BaTa₄O₆ (No. 123), Sr_Ba center, 1 in every 4 substituted / r2SCAN+rVV10+SOC / energy of substitution: 0.29 eV
Mo₃C₂Si (No. 194), Re_Mo center (6-fold site), 1 in every 24 substituted / r2SCAN+SOC (remark: doubtful: it includes the strain energy of another functional's geometry) / energy of substitution: 1.67 eV
IrBi3O7 (Cmcm), S substituting for Bi (4-fold site), 1 in 12 / DFT-PBEsol (remark: doubtful: the cell's symmetry or starting geometry may have kept it from a lower structure) / energy of substitution: 3.62 eV
Hf2Pt (Fd-3m), Ti substituting for Hf (14-fold site), 1 in 16 / BLYP (remark: doubtful: it includes the strain energy of another functional's geometry) / energy of substitution: 0.19 eV